Computed values

1. Bi2O2Te in I4/mmm: r2SCAN meta-GGA (remark: may be too low, without LO-TO splitting) highest lattice vibrational frequency 477 cm⁻¹
2. K2B2Se7 in C2/c: r2SCAN+rVV10 highest lattice vibrational frequency 669 cm⁻¹, mean phonon frequency 220 cm⁻¹, Θ_D from the first moment of the phonon DOS 423 K, max. phononic bandgap width 278 cm⁻¹, E_ZPE 41.0 meV atom⁻¹, specific heat capacity at constant volume c_V (T = 298 K) 0.369 J/(g K)
3. Ga2O3 in Pbcn: r2SCAN meta-GGA highest lattice vibrational frequency 737 cm⁻¹, mean phonon frequency 385 cm⁻¹, Θ_D from the first moment of the phonon DOS 739 K, max. phononic bandgap width 0 cm⁻¹, E_ZPE 71.6 meV atom⁻¹, specific heat capacity at constant volume c_V (T = 298 K) 0.493 J/(g K) [experiment: Ga2O3 (C2/m): Debye temperature = 738 K]
4. HfAu in P4/nmm: r2SCAN meta-GGA highest lattice vibrational frequency 165 cm⁻¹, mean phonon frequency 109 cm⁻¹, Θ_D from the first moment of the phonon DOS 210 K, max. phononic bandgap width 0 cm⁻¹, E_ZPE 20.3 meV atom⁻¹, specific heat capacity at constant volume c_V (T = 298 K) 0.130 J/(g K)
5. Ca2CrTaO6 in P21/c: r2SCAN+U highest lattice vibrational frequency 829 cm⁻¹, mean phonon frequency 356 cm⁻¹, Θ_D from the first moment of the phonon DOS 683 K, max. phononic bandgap width 106 cm⁻¹, E_ZPE 66.2 meV atom⁻¹, specific heat capacity at constant volume c_V (T = 298 K) 0.470 J/(g K)
6. CuCo3(PO4)4 in Pm: r2SCAN+U (remark: may be too low, without LO-TO splitting) highest lattice vibrational frequency 1174 cm⁻¹
7. AgZnF4 in P2_1/c: r2SCAN meta-GGA highest lattice vibrational frequency 534 cm⁻¹, highest LO phonon frequency at Γ 534 cm⁻¹, mean phonon frequency 232 cm⁻¹, Θ_D from the first moment of the phonon DOS 445 K, max. phononic bandgap width 53 cm⁻¹, E_ZPE 43.1 meV atom⁻¹
8. FeSeS in Pmn21: r2SCAN meta-GGA highest lattice vibrational frequency 434 cm⁻¹, highest LO phonon frequency at Γ 434 cm⁻¹, mean phonon frequency 268 cm⁻¹, Θ_D from the first moment of the phonon DOS 514 K, max. phononic bandgap width 6 cm⁻¹, E_ZPE 49.8 meV atom⁻¹
9. ErMoO4Cl in C2/m: r2SCAN meta-GGA highest lattice vibrational frequency 1006 cm⁻¹, highest LO phonon frequency at Γ 1005 cm⁻¹, mean phonon frequency 334 cm⁻¹, Θ_D from the first moment of the phonon DOS 641 K, max. phononic bandgap width 341 cm⁻¹, E_ZPE 62.1 meV atom⁻¹
10. Sr6P3N in R-3: r2SCAN+rVV10 highest lattice vibrational frequency 368 cm⁻¹, highest LO phonon frequency at Γ 368 cm⁻¹, mean phonon frequency 162 cm⁻¹, Θ_D from the first moment of the phonon DOS 310 K, max. phononic bandgap width 22 cm⁻¹, E_ZPE 30.1 meV atom⁻¹
11. ordered MgSe0.8S0.2 in Immm: r2SCAN meta-GGA highest lattice vibrational frequency 348 cm⁻¹, highest LO phonon frequency at Γ 348 cm⁻¹, mean phonon frequency 177 cm⁻¹, Θ_D from the first moment of the phonon DOS 340 K, max. phononic bandgap width 0 cm⁻¹, E_ZPE 33.0 meV atom⁻¹
12. SrMg2As2 in P-3m1: r2SCAN+rVV10 highest lattice vibrational frequency 323 cm⁻¹, highest LO phonon frequency at Γ 304 cm⁻¹, mean phonon frequency 178 cm⁻¹, Θ_D from the first moment of the phonon DOS 342 K, max. phononic bandgap width 19 cm⁻¹, E_ZPE 33.1 meV atom⁻¹
13. half-Heusler CePdBi: r2SCAN+rVV10 highest lattice vibrational frequency 143 cm⁻¹, highest LO phonon frequency at Γ 139 cm⁻¹, mean phonon frequency 100 cm⁻¹, Θ_D from the first moment of the phonon DOS 191 K, max. phononic bandgap width 15 cm⁻¹, E_ZPE 18.5 meV atom⁻¹
14. LaIrIn5 in P4/mmm: r2SCAN meta-GGA highest lattice vibrational frequency 183 cm⁻¹, mean phonon frequency 108 cm⁻¹, Θ_D from the first moment of the phonon DOS 206 K, max. phononic bandgap width 0 cm⁻¹, E_ZPE 20.0 meV atom⁻¹, specific heat capacity at constant volume c_V (T = 298 K) 0.188 J/(g K)
15. zabuyelite (Li2CO3) in C2/c: r2SCAN meta-GGA highest lattice vibrational frequency 1624 cm⁻¹, highest LO phonon frequency at Γ 1624 cm⁻¹, mean phonon frequency 566 cm⁻¹, Θ_D from the first moment of the phonon DOS 1086 K, max. phononic bandgap width 299 cm⁻¹, E_ZPE 105.3 meV atom⁻¹
16. Ag2BeGeO4 in I-4: r2SCAN meta-GGA highest lattice vibrational frequency 849 cm⁻¹, highest LO phonon frequency at Γ 849 cm⁻¹, mean phonon frequency 363 cm⁻¹, Θ_D from the first moment of the phonon DOS 696 K, max. phononic bandgap width 125 cm⁻¹, E_ZPE 67.5 meV atom⁻¹
17. RhS2Br12 in R-3m: r2SCAN+rVV10 (remark: has imaginary modes; may be too low, without LO-TO splitting) highest lattice vibrational frequency 315 cm⁻¹
18. Al2Se3 in Cc: r2SCAN meta-GGA highest lattice vibrational frequency 447 cm⁻¹, highest LO phonon frequency at Γ 440 cm⁻¹, mean phonon frequency 210 cm⁻¹, Θ_D from the first moment of the phonon DOS 403 K, max. phononic bandgap width 75 cm⁻¹, E_ZPE 39.0 meV atom⁻¹
19. CaVSi2O6 in C2/c: r2SCAN+U highest lattice vibrational frequency 1149 cm⁻¹, highest LO phonon frequency at Γ 1126 cm⁻¹, mean phonon frequency 469 cm⁻¹, Θ_D from the first moment of the phonon DOS 900 K, max. phononic bandgap width 160 cm⁻¹, E_ZPE 87.3 meV atom⁻¹
20. CaGa2Se2S2 in Cccm: r2SCAN meta-GGA highest lattice vibrational frequency 381 cm⁻¹, mean phonon frequency 180 cm⁻¹, Θ_D from the first moment of the phonon DOS 346 K, max. phononic bandgap width 0 cm⁻¹, E_ZPE 33.5 meV atom⁻¹, specific heat capacity at constant volume c_V (T = 298 K) 0.403 J/(g K)
21. YPSe2S2 in P-1: r2SCAN+rVV10 highest lattice vibrational frequency 610 cm⁻¹, highest LO phonon frequency at Γ 610 cm⁻¹, mean phonon frequency 219 cm⁻¹, Θ_D from the first moment of the phonon DOS 420 K, max. phononic bandgap width 112 cm⁻¹, E_ZPE 40.7 meV atom⁻¹
22. AgCuHgSiSe4 in I-4: r2SCAN meta-GGA (remark: may be too low, without LO-TO splitting) highest lattice vibrational frequency 413 cm⁻¹
23. Ba3GaS4Br in Pnma: r2SCAN+rVV10 highest lattice vibrational frequency 408 cm⁻¹, highest LO phonon frequency at Γ 408 cm⁻¹, mean phonon frequency 152 cm⁻¹, Θ_D from the first moment of the phonon DOS 292 K, max. phononic bandgap width 115 cm⁻¹, E_ZPE 28.3 meV atom⁻¹
24. PdIrF6 in R-3: r2SCAN meta-GGA highest lattice vibrational frequency 621 cm⁻¹, highest LO phonon frequency at Γ 621 cm⁻¹, mean phonon frequency 282 cm⁻¹, Θ_D from the first moment of the phonon DOS 542 K, max. phononic bandgap width 52 cm⁻¹, E_ZPE 52.5 meV atom⁻¹
25. AgSbS2 in Pnma: r2SCAN+rVV10 highest lattice vibrational frequency 347 cm⁻¹, highest LO phonon frequency at Γ 347 cm⁻¹
26. YScCF2 in P3m1: r2SCAN meta-GGA highest lattice vibrational frequency 629 cm⁻¹, highest LO phonon frequency at Γ 628 cm⁻¹, mean phonon frequency 292 cm⁻¹, Θ_D from the first moment of the phonon DOS 561 K, max. phononic bandgap width 0 cm⁻¹, E_ZPE 54.3 meV atom⁻¹
27. BaSr3Co4O12 in P1: r2SCAN+U highest lattice vibrational frequency 684 cm⁻¹, mean phonon frequency 347 cm⁻¹, Θ_D from the first moment of the phonon DOS 665 K, max. phononic bandgap width 0 cm⁻¹, E_ZPE 64.5 meV atom⁻¹, specific heat capacity at constant volume c_V (T = 298 K) 0.464 J/(g K)
28. Ca2ZnMoO6 in P21/c: r2SCAN meta-GGA highest lattice vibrational frequency 788 cm⁻¹, mean phonon frequency 333 cm⁻¹, Θ_D from the first moment of the phonon DOS 639 K, max. phononic bandgap width 73 cm⁻¹, E_ZPE 61.9 meV atom⁻¹, specific heat capacity at constant volume c_V (T = 298 K) 0.584 J/(g K)
29. Cs2PtCl4 in P4/mmm: r2SCAN+rVV10 highest lattice vibrational frequency 324 cm⁻¹, mean phonon frequency 137 cm⁻¹, Θ_D from the first moment of the phonon DOS 262 K, max. phononic bandgap width 110 cm⁻¹, E_ZPE 25.4 meV atom⁻¹, specific heat capacity at constant volume c_V (T = 298 K) 0.275 J/(g K)
30. As2S3 in C2/m: r2SCAN+rVV10 highest lattice vibrational frequency 358 cm⁻¹, highest LO phonon frequency at Γ 358 cm⁻¹
31. TbBS3 in Pna2_1: r2SCAN meta-GGA highest lattice vibrational frequency 900 cm⁻¹, highest LO phonon frequency at Γ 900 cm⁻¹, mean phonon frequency 300 cm⁻¹, Θ_D from the first moment of the phonon DOS 575 K, max. phononic bandgap width 342 cm⁻¹, E_ZPE 55.8 meV atom⁻¹
32. Cu3P2S8 in P-3m1: r2SCAN+rVV10 (remark: may be too low, without LO-TO splitting) highest lattice vibrational frequency 639 cm⁻¹